DFT-PBEsol predicts that Ti2AgAu (space group #25) (1 + 1 superlattice) has a DOS within ~0.4 eV of E_F of 1.139 states/eV per atom, a spin polarization near E_F of 4.57 %, a frequency of the highest optical mode at Γ in the computed cell of 233.9 1/cm and a maximum atom-resolved spin moment of 0.381 Bohr magnetons.
DFT-HSE06 predicts that Cs2NiRhS4 (space group P2/m) (3 + 3 superlattice) has a DOS within ~0.4 eV of E_F of 0.215 states/eV per atom, a spin polarization near E_F of 93.03 % and a maximum atom-resolved spin moment of 1.348 Bohr magnetons.
SevenNet-l3i5 (machine-learned potential) predicts that PbCu2O3 (space group Pmmn) has an E_form of -0.7 eV per atom.
SCAN gives Fe2Co4AlGa (space group #123) (1 + 1 superlattice) a theoretical E_g of 0.0 eV.